Calculated properties

a Ca2LaRh(110) slab (Cmcm) (film 7.5 angstroms in thickness) was studied in r2SCAN, where its workfunction equals 2.79 eV. Within PBEsol, a P_S center (site 2 of 2) in a sheet of Sn3S5Se (sublattice concentration 1/20) (remark: doubtful) is found to have a workfunction of 6.23 eV. Within HSE06, the (100) surface of Au5Ag2Cu (I4/mmm) (6.0 Å film) is found to have a workfunction of 4.66 eV. a Co3CuAl2(110) slab (P4mm) (film 3.9 angstroms in thickness) was studied in HISS, where its workfunction equals 4.32 eV. a Ti3Nb2C4(001) slab (C2/m) (film 6.5 angstroms in thickness) was studied in HISS, where its workfunction equals 3.35 eV. Within HSE06, a CaY2Ru(110) slab (P4/mmm) (film 9.6 angstroms in thickness) is found to have a workfunction of 3.13 eV. Within rev-vdW-DF2, the (100) surface of Rh3In (I4/mmm) (3.9 Å film) is found to have a workfunction of 4.90 eV. a Ti2Ni(001) slab (I4/mmm) (film 14.4 angstroms in thickness) was studied in r2SCAN+rVV10, where its workfunction equals 4.02 eV. a Sc2IrAl(110) slab (P4/mmm) (film 7.0 angstroms in thickness) was studied in BEEF-vdW, where its workfunction equals 4.20 eV. The (11-20) surface of Ta2BP (P63/mmc) (8.3 Å film) was studied in r2SCAN+SOC, where its workfunction equals 4.28 eV. a Sc5PdNi4(110) slab (P4/mmm) (film 8.9 angstroms in thickness) was studied in BEEF-vdW, where its workfunction equals 3.62 eV. an inverse Heusler Fe2CoAl(110) slab (film 4.0 angstroms in thickness) was studied in optB88-vdW, where its workfunction equals 4.64 eV.